{"compound": "B19 RhMo", "system": "sheared by +4.5% between the [100] and [001] axes", "method": "DFT (r2SCAN)", "mean nearest-neighbour distance [Å]": 2.657, "shortest center-to-vertex distance in the Mo coordination polyhedron [Å]": 2.622, "maximum distance from Mo to its first-shell neighbors [Å]": 2.903}